{"compound": "bare Cu(111) slab", "system": "reaction SiMe2Cl2 → SiMe2Cl* + Cl* (SiMe2Cl2 = dichlorodimethylsilane), slab cell with a surface area of 0.88 nm²", "method": "RPBE//r2SCAN+rVV10", "remark": "not checked against measurements", "energy of the adsorbed products relative to the separated reactants [eV]": 0.73}
{"compound": "hydroxylated (-111) surface of monoclinic ZrO2, with 4.5 bridging OH groups per nm²", "system": "reaction O-H* + Ru(cymene)(chd) → O-Ru(cymene)(chd·H)* (Ru(cymene)(chd) = (1,3-cyclohexadiene)(p-cymene)ruthenium), slab cell with a surface area of 1.33 nm²", "method": "r2SCAN+rVV10", "remark": "not checked against measurements", "energy of the adsorbed products relative to the separated reactants [eV]": -0.26}
{"compound": "amorphous HfO2 film surface with an areal OH density of 6.7/nm²", "system": "reaction HfCl4 → HfCl3* + Cl* at a full inhibitor layer of 1,2-ethanedithiol (bound by ethanedithiol + OH* → C2H5S2* + H2O; 3.3 per nm²), less one molecule per cell,, slab cell with a surface area of 1.19 nm²", "method": "r2SCAN+rVV10", "remark": "not checked against measurements; one patch of a glass that a learned potential made; the inhibitors move aside, over an unknown barrier", "energy of the adsorbed products relative to the separated reactants [eV]": -1.39}
{"compound": "bare Pt(111) slab", "system": "reaction [C4H7O]* + MoO2Cl2 → Cl* + [C4H7O]MoO2Cl* at a full inhibitor layer of butanal (bound by butanal → C4H7O* + ½ H2; 5.4 per nm²), less one molecule per cell,, slab cell with a surface area of 1.67 nm²", "method": "r2SCAN+rVV10", "remark": "not checked against measurements; the reference layer relaxed to a lower form", "energy of the adsorbed products relative to the separated reactants [eV]": -0.37}
{"compound": "bare Ru(0001) slab", "system": "reaction SiH2(NEt2)2 → SiH(NEt2)2* + H* (SiH2(NEt2)2 = bis(diethylamino)silane) at a full inhibitor layer of butanethiol (bound by BuSH → C4H9S* + ½ H2; 5.7 per nm²), less one molecule per cell,, slab cell with a surface area of 1.57 nm²", "method": "rev-vdW-DF2//r2SCAN+rVV10", "remark": "not checked against measurements", "energy of the adsorbed products relative to the separated reactants [eV]": 0.70}
{"compound": "amorphous WO3 with 4.1 OH/nm² (model of the native oxide on W)", "system": "reaction C5H13O2Si* + H* → C3H8 + C2H6O2Si* at a full inhibitor layer of trimethoxy(propyl)silane (bound by Si(nPr)(OMe)3 + H* → SiC5H13O2* + CH4O; 2.0 per nm²), slab cell with a surface area of 1.46 nm²", "method": "rev-vdW-DF2//r2SCAN+rVV10", "remark": "r2SCAN+rVV10 missed its lab check on layers' densities and losses; a structure isn't fully relaxed; one patch of a glass that a learned potential made", "energy of reaction to the separated products [eV]": 1.69, "desorption energy of the gaseous by-product [eV]": 0.08}
{"compound": "clean TiN (100) facet", "system": "reaction RuO4 → RuO4* (between the inhibitors) at a full inhibitor layer of 1-hexyne (bound by BuCCH → C6H9* + ½ H2; 5.6 per nm²), slab cell with a surface area of 1.78 nm²", "method": "optB88-vdW//r2SCAN+rVV10", "remark": "not checked against measurements; other bonds change too; the inhibitors move aside, over an unknown barrier", "energy of the adsorbed products relative to the separated reactants [eV]": -5.03}
{"compound": "bare W(110) slab", "system": "reaction Mo(PhEt)2 → C16H19Mo* + H* (by C-H scission; Mo(PhEt)2 = bis(ethylbenzene)molybdenum) at a full inhibitor layer of butanethiol (bound by BuSH → C4H9S* + ½ H2; 6.1 per nm²), less one molecule per cell,, slab cell with a surface area of 1.48 nm²", "method": "optB88-vdW//r2SCAN+rVV10", "remark": "not checked against measurements; a structure isn't fully relaxed; the reference layer relaxed to a lower form", "energy of the adsorbed products relative to the separated reactants [eV]": 0.72}
{"compound": "SiO2(101) (α-cristobalite, 4.9 single SiOH/nm²)", "system": "reaction O-H* + Ru(PhEt)(Et-chd) → O-Ru(Et-chd)(PhEt·H)* (Ru(PhEt)(Et-chd) = (1-ethyl-1,4-cyclohexadiene)(ethylbenzene)ruthenium), slab cell with a surface area of 1.63 nm²", "method": "rev-vdW-DF2//r2SCAN+rVV10", "remark": "not checked against measurements", "annealed-surface reaction energy, separated reactants to adsorbed products [eV]": -0.17}
{"compound": "a-Si3N4 (F: 4.3 nm⁻², NH: 4.3 nm⁻²)", "system": "reaction Ru(EtCp)2 → Ru(EtCp)* + EtCp* (opening one of the surface's Si-N bonds; Ru(EtCp)2 = bis(ethylcyclopentadienyl)ruthenium), slab cell with a surface area of 1.16 nm²", "method": "rev-vdW-DF2//r2SCAN+rVV10", "remark": "not checked against measurements; its edge-sharing tetrahedra may be unusually reactive; one patch of a glass that a learned potential made; the slab has a lower form", "energy of the adsorbed products relative to the separated reactants [eV]": 1.79}
{"compound": "amorphous MoO3 with 4.1 OH/nm² (model of the native oxide on Mo)", "system": "reaction Ru(PhEt)(Et-chd) → C16H21Ru* + H* (by C-H scission; Ru(PhEt)(Et-chd) = (1-ethyl-1,4-cyclohexadiene)(ethylbenzene)ruthenium), slab cell with a surface area of 1.46 nm²", "method": "HSE06-D3(BJ)//r2SCAN+rVV10", "remark": "not checked against measurements; one patch of a glass that a learned potential made", "energy of the adsorbed products relative to the separated reactants [eV]": -2.64}
{"compound": "native oxide of Co metal (wurtzite CoO(0001) model, 5.7 bridging OH groups per nm²)", "system": "reaction O-H* + Mo(NtBu)2(NMe2)2 → O-Mo(NtBu)(NHtBu)(NMe2)2* (Mo(NtBu)2(NMe2)2 = bis(tert-butylimido)bis(dimethylamido)molybdenum), slab cell with a surface area of 1.40 nm²", "method": "r2SCAN+rVV10", "remark": "not checked against measurements", "energy of the adsorbed products relative to the separated reactants [eV]": -2.22}
{"compound": "Ge(100)-(2×1) with H-Ge-Ge-H surface dimers (one H per dimer atom)", "system": "reaction Ge-H* + MoCl5 → Ge-Cl* + MoHCl4, slab cell with a surface area of 1.28 nm²", "method": "r2SCAN+rVV10", "remark": "not checked against measurements", "energy of the adsorbed products relative to the separated reactants [eV]": -0.79, "ΔE_r for non-interacting reactants going to non-interacting products [eV]": -0.03, "desorption energy of the gaseous by-product [eV]": 0.76}
{"compound": "Cu native-oxide surrogate, Cu2O(100) with 5.6 bridging OH per square nanometer", "system": "reaction Ru(EtCp)2 → C14H17Ru* + H* (by C-H scission, and then H2O leaves to the gas; Ru(EtCp)2 = bis(ethylcyclopentadienyl)ruthenium) at a full inhibitor layer of 3-hexyne (bound by hexyne + H* → C6H11*; 2.8 per nm²), slab cell with a surface area of 1.43 nm²", "method": "rev-vdW-DF2//r2SCAN+rVV10", "remark": "not checked against measurements", "energy of the adsorbed products relative to the separated reactants [eV]": 1.42, "ΔE_r for non-interacting reactants going to non-interacting products [eV]": 1.34}
{"compound": "Si(100)(2×1) saturated with one NH2/H pair per dimer (all NH2 on one side of the row)", "system": "reaction Ru(tmm)(CO)3 → Ru(tmm)(CO)2* + CO (Ru(tmm)(CO)3 = tricarbonyl(trimethylenemethane)ruthenium), slab cell with a surface area of 1.18 nm²", "method": "r2SCAN+rVV10", "remark": "not checked against measurements", "energy of the adsorbed products relative to the separated reactants [eV]": 0.44, "ΔE_r for non-interacting reactants going to non-interacting products [eV]": 0.63, "desorption energy of the gaseous by-product [eV]": 0.19}
{"compound": "bare Co(0001)", "system": "reaction CoCp2 → C10H9Co* + H* (by C-H scission; CoCp2 = bis(cyclopentadienyl)cobalt) at a full inhibitor layer of acetic acid (bound by AcOH → C2H3O2* + ½ H2; 6.8 per nm²), 1.47 nm² cell", "method": "rev-vdW-DF2//r2SCAN+rVV10", "remark": "not checked against measurements; the inhibitors move aside, over an unknown barrier", "energy of the adsorbed products relative to the separated reactants [eV]": 1.80}